Computed values

| formula | symmetry | functional | result |
|---|---|---|---|
| C14H14O3 | P-1, no. 2 | r2SCAN+rVV10 | mean Bader atomic volume of carbon 8.8 Å3; mean Bader atomic volume of hydrogen 6.3 Å3; mean Bader atomic volume of oxygen 16.9 Å3 |
| TlInF3 | I4/mmm | r2SCAN | mean Bader atomic volume of thallium 29.4 Å3; mean Bader atomic volume of indium 17.6 Å3; mean Bader atomic volume of fluorine 14.7 Å3 |
| SrHI2 | C2/m | r2SCAN+rVV10 | mean Bader atomic volume of strontium 20.5 Å3; mean Bader atomic volume of hydrogen 8.0 Å3; mean Bader atomic volume of iodine 55.2 Å3 |
| Ba4 Rh1 Sn1 | C2/c, no. 15 | r2SCAN | mean Bader atomic volume of barium 36.6 Å3; mean Bader atomic volume of rhodium 34.2 Å3; mean Bader atomic volume of tin 61.3 Å3 |
| K3YPu2O9 | C2 | r2SCAN+U | mean Bader atomic volume of potassium 18.2 Å3; mean Bader atomic volume of yttrium 12.6 Å3; mean Bader atomic volume of plutonium 13.9 Å3; mean Bader atomic volume of oxygen 15.3 Å3 |
| Cr2 Si6 Ti1 | C222, no. 21 | r2SCAN | mean Bader atomic volume of titanium 9.0 Å3; mean Bader atomic volume of chromium 10.4 Å3; mean Bader atomic volume of silicon 13.7 Å3 |
| C10H6N2O4S | P-1, no. 2 | r2SCAN+rVV10 | mean Bader atomic volume of carbon 9.3 Å3; mean Bader atomic volume of hydrogen 5.0 Å3; mean Bader atomic volume of oxygen 17.2 Å3; mean Bader atomic volume of nitrogen 10.3 Å3; mean Bader atomic volume of sulfur 23.3 Å3 |
| As7 Pd12 Y2 | P-3, no. 147 | r2SCAN | mean Bader atomic volume of yttrium 15.8 Å3; mean Bader atomic volume of palladium 17.0 Å3; mean Bader atomic volume of arsenic 17.0 Å3 |
| P1 Rh1 Se1 | P213, no. 198 | r2SCAN | mean Bader atomic volume of rhodium 15.3 Å3; mean Bader atomic volume of phosphorus 15.3 Å3; mean Bader atomic volume of selenium 18.8 Å3 |
| Br6 Cs2 Hg1 Te1 | Fm-3m, no. 225 | r2SCAN+rVV10 | mean Bader atomic volume of cesium 42.6 Å3; mean Bader atomic volume of mercury 25.5 Å3; mean Bader atomic volume of tellurium 22.4 Å3; mean Bader atomic volume of bromine 39.3 Å3 |
| Se4 Ti2 Zn1 | Fd-3m, no. 227 | r2SCAN | mean Bader atomic volume of zinc 14.7 Å3; mean Bader atomic volume of titanium 10.6 Å3; mean Bader atomic volume of selenium 29.4 Å3 |
| Cu1 K1 O4 P1 | Pbca, no. 61 | r2SCAN+U | mean Bader atomic volume of potassium 20.8 Å3; mean Bader atomic volume of copper 11.2 Å3; mean Bader atomic volume of phosphorus 2.9 Å3; mean Bader atomic volume of oxygen 16.1 Å3 |
| Cs3 S11 Ta2 | P21/c, no. 14 | r2SCAN+rVV10 | mean Bader atomic volume of cesium 37.9 Å3; mean Bader atomic volume of tantalum 12.2 Å3; mean Bader atomic volume of sulfur 29.2 Å3 |
| La4 Ni1 Ru2 | Fdd2, no. 43 | r2SCAN | mean Bader atomic volume of lanthanum 24.0 Å3; mean Bader atomic volume of nickel 24.9 Å3; mean Bader atomic volume of ruthenium 28.9 Å3 |
| Ge1 S4 Se4 V4 | F-43m, no. 216 | r2SCAN | mean Bader atomic volume of germanium 16.5 Å3; mean Bader atomic volume of vanadium 9.8 Å3; mean Bader atomic volume of selenium 25.9 Å3; mean Bader atomic volume of sulfur 25.5 Å3 |
| As1 P2 Te3 Y6 | C2/m, no. 12 | r2SCAN+rVV10 | mean Bader atomic volume of yttrium 16.1 Å3; mean Bader atomic volume of arsenic 33.5 Å3; mean Bader atomic volume of phosphorus 31.8 Å3; mean Bader atomic volume of tellurium 39.5 Å3 |
| Ni3 Pd1 Se6 Tl2 | P-3m1, no. 164 | r2SCAN | mean Bader atomic volume of thallium 28.1 Å3; mean Bader atomic volume of nickel 12.2 Å3; mean Bader atomic volume of palladium 16.1 Å3; mean Bader atomic volume of selenium 26.3 Å3 |
| Mn1 Pr1 Si1 | P4/nmm, no. 129 | r2SCAN | mean Bader atomic volume of praseodymium 24.0 Å3; mean Bader atomic volume of manganese 14.2 Å3; mean Bader atomic volume of silicon 26.0 Å3 |
| Ag1 In3 P2 Se2 | P-4m2, no. 115 | r2SCAN+rVV10 | mean Bader atomic volume of silver 23.8 Å3; mean Bader atomic volume of indium 21.4 Å3; mean Bader atomic volume of phosphorus 29.7 Å3; mean Bader atomic volume of selenium 32.5 Å3 |
| Cu1 O9 P3 | P212121, no. 19 | r2SCAN | mean Bader atomic volume of copper 7.4 Å3; mean Bader atomic volume of phosphorus 2.8 Å3; mean Bader atomic volume of oxygen 14.4 Å3 |
| C22H12N4 | P-1, no. 2 | r2SCAN+rVV10 | mean Bader atomic volume of carbon 10.3 Å3; mean Bader atomic volume of hydrogen 6.3 Å3; mean Bader atomic volume of nitrogen 22.0 Å3 |
| Ga4 Si2 Sr3 | C2/m, no. 12 | r2SCAN | mean Bader atomic volume of strontium 20.3 Å3; mean Bader atomic volume of gallium 25.4 Å3; mean Bader atomic volume of silicon 28.9 Å3 |
| Ir1 Ni1 Rh1 Zr1 | Pmmm, no. 47 | r2SCAN | mean Bader atomic volume of zirconium 11.5 Å3; mean Bader atomic volume of nickel 12.0 Å3; mean Bader atomic volume of rhodium 16.2 Å3; mean Bader atomic volume of iridium 18.7 Å3 |
| In2 O6 Sn1 Sr1 | R3, no. 146 | r2SCAN | mean Bader atomic volume of strontium 16.2 Å3; mean Bader atomic volume of indium 12.2 Å3; mean Bader atomic volume of tin 10.7 Å3; mean Bader atomic volume of oxygen 14.1 Å3 |